[HSE06] Si (silicon), C_i center, net spin moment: 0 μB for charge 0, 1 μB for charge -1: transition level above valence band (0/-1) = 1.02 eV, transition level below conduction band (0/-1) = 0.12 eV [expt.: Si (Fd-3m): defect level above the valence band = 1 eV (for C, acceptor (0/-), interstitial), defect level below the conduction band = 0.1 eV (for C, interstitial C, acceptor)]
[HSE06 at r2SCAN's lattice] MgO (magnesium oxide), B_Mg center, q = 0, C3v: mean distance from B to 3 O neighbours (for the defect's B) = 1.534 Å
[G0W0@ωB97X-D3(BJ)//ωB97X-D3(BJ)] gaseous ZnCl(NSi2H6), name: chloro(disilylamido)zinc (remark: not checked against measurements): binding energy of occupied level 14 (counted from the highest, with levels of like energy grouped) = 18.5 eV, binding energy of occupied level 15 (counted from the highest, with levels of like energy grouped) = 18.9 eV, binding energy of occupied level 16 (counted from the highest, with levels of like energy grouped) = 24.7 eV, binding energy of occupied level 17 (counted from the highest, with levels of like energy grouped) = 25.6 eV
[r2SCAN] amorphous indium gallium zinc oxide with an atomic ratio of In:Ga:Zn = 3:1:1, O atom (bonded to 4 In; 3.88 Å from the defect) at an O vacancy (charge +2; the missing O was bonded to 1 In, 1 Ga and 1 Zn; nearest metals In at 2.1 Å, Ga at 2.1 Å, Zn at 2.4 Å, In at 3.2 Å and Ga at 3.3 Å) (remark: such values missed their lab check; a learned potential made the glass; the sign means little, as η is near 1): quadrupole coupling C_Q of ¹⁷O = -3.42 MHz, field-gradient asymmetry η = 0.99
[r2SCAN on HSE06 geometries] sinoite (disilicon dinitride oxide), Mn_Si center, charge 0, spin 3/2, about C1 symmetry, nucleus: Si with 1 O at 1.62 Å and 3 N at 1.71 to 1.73 Å, 3.03 Å from the atom with the most spin: net spin on the atom (in its Voronoi cell) = 0.010 electrons
[r2SCAN ΔSCF on r2SCAN+rVV10 geometries] distorted cubic TaN(100) without adsorbates, Cl atom (bonded to W) of intact adsorbed WCl5, at a coverage of 0.65/nm² (remark: its lab check passed, but had no case like this; the thin slab distorts; the surface is metastable, as it has a lower form; the slab is probably too thin, so it may be 0.4 eV off): core-level Cl 2p3/2 binding energy (from the Fermi level, calibrated to one measured line) = 197.64 eV
[r2SCAN] Al3Zr (space group I4/mmm), free-standing 1.15 nm diameter [100] nanowire, D023 structure, 24 atoms per repeat, as Al18Zr6 (remark: magnetic here, unlike the bulk, perhaps spuriously; functionals differ widely on its moments; another spin state competes): largest atomic magnetic moment = 0.14 μB, lowest atomic magnetic moment (negative if opposed to the largest) = -0.01 μB, net sum of the atomic magnetic moments (per 24-atom cell) = 0.43 μB
[r2SCAN + T-matrix and Boltzmann transport] ZnInGaO4 (space group R3m), W on In's site, ordered model, charge +3, no free-carrier scattering, 1e20 defects/cm³ (remark: this method missed its lab check on dopants that give free carriers; the defect's scattering is probably a little low; the change in the bonds probably reaches beyond the atoms calculated; the real, disordered material conducts heat much less well): lattice thermal conductivity at 300 K (along c) = 12.2 W/(m K)
[r2SCAN+rVV10//rev-vdW-DF2] CH3CH2I adsorbed on the Ir(111) surface with 1.9 preadsorbed Cp ligands per nm², slab area 1.61 × 10⁻¹⁴ cm² per cell (remark: the same calculation in rev-vdW-DF2 missed its lab check on clean surfaces; the layer has a lower arrangement that the search missed; the clean surface's cell may differ in width): change in adsorption energy from the clean surface (positive if weaker) = 0.29 eV
[HSE06 on r2SCAN geometries] amorphous indium gallium zinc oxide with an atomic ratio of In:Ga:Zn = 2:1:2, Zn atom (bonded to 4 O; 2.62 Å from the defect) at interstitial H (charge -1; as a hydroxyl; nearest metals In at 2.6 Å, Zn at 2.6 Å, Zn at 2.6 Å, In at 2.7 Å and In at 2.8 Å) (remark: such values missed their lab check; a learned potential made the glass; it may ionize in a larger cell; metals trap two of the electrons, and in HSE06 such forms are almost never as stable as charge +1): quadrupole coupling C_Q of ⁶⁷Zn = 27.8 MHz
[PBEsol ΔSCF on r2SCAN+rVV10 geometries] clean (0001) surface of β-Si3N4, Si atom (bonded to 2 H and 2 I) of intact adsorbed SiH2I2, at a coverage of 0.67/nm² (remark: its lab check passed, but had no case like this; the surface is metastable, as it has a lower form; at best metastable, as a reacted form is lower): core-level Si 2p3/2 binding energy (from the vacuum level of the adsorbate-free surface, calibrated to one measured line) = 107.71 eV, core-level Si 2p3/2 binding-energy shift (relative to the substrate's own line) = 0.98 eV
[PBEsol] VSi2 (vanadium disilicide) (space group P6222), off-center substitutional C at the V site (remark: not checked against measurements; only metastable, as the same atoms are lower as a pair): formation energy relative to that of C's most stable site (extreme Si-rich limit, where a native defect costs no energy) = 0.70 eV
[binary-encounter-Bethe (BEB) theory on G0W0 levels//ωB97X-D3(BJ)] gaseous TeMe(CF3), name: methyl(trifluoromethyl)tellurium (remark: not checked against measurements): electron energy at the peak of the ionization cross section = 82 eV
[r2SCAN] non-crystalline Ga-Zn oxide of metal composition Ga:Zn = 5:1, Ga atom (bonded to 4 O; 3.82 Å from the defect) at an O vacancy holding two H (charge +2; as one H on metal and a hydroxyl; the missing O was bonded to 3 Ga; nearest metals Ga at 1.8 Å, Ga at 1.8 Å, Ga at 2.5 Å, Ga at 3.3 Å and Ga at 3.4 Å) (remark: not checked against measurements; a learned potential made the glass; without the cell's charged background, about 0.2 eV higher per unit of positive charge; with the core hole its sign may differ): initial-state Ga 1s binding-energy shift (relative to its element's mean in the defect-free film) = 0.62 eV, initial-state Ga 1s binding-energy shift (relative to the same atom without the defect) = 0.22 eV
[HSE06] corundum (alumina), Rh_Al center, charge +2, spin 1, about C1 symmetry, nucleus: O with 3 Al at 1.89 to 2.06 Å and 1 Rh at 1.90 Å, 1.9 Å from the atom with the most spin: isotropic ¹⁷O hyperfine coupling a = -8.40 MHz, axial ¹⁷O hyperfine coupling b (A∥ = a + 2b) = -15.3 MHz, quadrupole coupling eQVzz/h of ¹⁷O = -4.69 MHz, field-gradient asymmetry η = 0.57, net spin on the atom (in its Voronoi cell) = 0.168 electrons, net s spin on the atom (in its PAW sphere) = 0.003 electrons
[rev-vdW-DF2] acetic acid adsorbed on bare Nb(110), coverage 0.81 per nm², intact (remark: at best metastable, as a reacted form is lower in r2SCAN+rVV10): shortest bond from adsorbate C to surface Nb = 2.26 Å